Calculated properties

ZrFe4Si2 in Pnnm was studied in r²SCAN, where its bulk modulus K equals 149 GPa.
Within r²SCAN, orthorhombic Al₃F₇O in Pmn2₁, no. 31 is found to have a bulk modulus K of 132 GPa.
NiZnP2 in Cmcm was studied in r²SCAN, where its bulk modulus K equals 91 GPa.
Ca2CrOsO6 in P21/c was studied in r²SCAN, where its bulk modulus K equals 189 GPa.
Zr3Co3GaGe2 in P-62m was studied in r²SCAN, where its bulk modulus K equals 147 GPa.
hexagonal BaHO₂Ti in P6₃/mmc, no. 194 was studied in r²SCAN, where its bulk modulus K equals 111 GPa.
cubic BrOSc in P2₁3, no. 198 was studied in r2SCAN+D4, where its bulk modulus K equals 102 GPa.
orthorhombic TiFeSi (titanium iron silicide) in Pnma, no. 62 was studied in GGA-PBEsol, where its bulk modulus K equals 197 GPa.
Within r2SCAN+U, triclinic B₂Cu₂O₅ in P1̄, no. 2 is found to have a bulk modulus K of 101 GPa.
VOF in P212121 was studied in r2SCAN+U, where its bulk modulus K equals 179 GPa.
Pd2Sn in Pnma was studied in r²SCAN, where its bulk modulus K equals 144 GPa.
trigonal NO₅ScY₂Zr in P31m, no. 157 was studied in r²SCAN, where its bulk modulus K equals 170 GPa.
MnNi2Al2 in I4mm was studied in r²SCAN, where its bulk modulus K equals 138 GPa.
rhombohedral CF₃NSi in R3m, no. 160 was studied in r2SCAN+D4, where its bulk modulus K equals 23 GPa.
tetragonal Ni₂OsO₄ (nickel osmium oxide) in I4₁/amd, no. 141 was studied in r2SCAN+U, where its bulk modulus K equals 183 GPa.
Within r2SCAN+rVV10, Mn(SCN)2 in C2/m is found to have a bulk modulus K of 23 GPa.
Within r²SCAN, trigonal AsCuMnNaTe in P3m1, no. 156 is found to have a bulk modulus K of 40 GPa.
Within r²SCAN, BiNbO4 in Cmc21 is found to have a bulk modulus K of 72 GPa.
Within r2SCAN+rVV10, tetragonal NaInTe₂ (sodium indium telluride) in I4̄2d, no. 122 is found to have a bulk modulus K of 20 GPa.
orthorhombic Th-Sc-Ni compound ThScNi in Ima2, no. 46 was studied in r²SCAN, where its bulk modulus K equals 71 GPa.
rhombohedral Mn₂Co₃Ge (manganese cobalt germanide) in R3̄m, no. 166 was studied in r²SCAN, where its bulk modulus K equals 142 GPa.
Within DFT-LDA, monoclinic MnTa₁₉Nb₄S₁₆ (manganese tantalum niobium sulfide) in Pm, no. 6 is found to have a bulk modulus K of 144 GPa.
Mn13Pd7Si in Imm2 was studied in r²SCAN, where its bulk modulus K equals 115 GPa.
LiFe3Co3AsP3 in P-6m2 was studied in r²SCAN, where its bulk modulus K equals 159 GPa.